Computed values

| Formula | Space group | Method | Remark | Result |
|---|---|---|---|---|
| SiIn | Fm-3m | RPBE | - | DOS at EF 0.514 states/eV per atom; mean magnitude of the group velocity on the Fermi surface 11.98 10⁵ m/s |
| hexagonal MnSe (manganese selenide) | P6_3/mmc, No. 194 | DFT (PBEsol) | not the ground state | DOS at EF 0.551 states/eV per atom; mean magnitude of the group velocity on the Fermi surface 4.026 10⁵ m/s; electron spin polarization in an energy window around EF 11.35 %; largest local spin magnetic moment μ_spin 3.922 Bohr magnetons |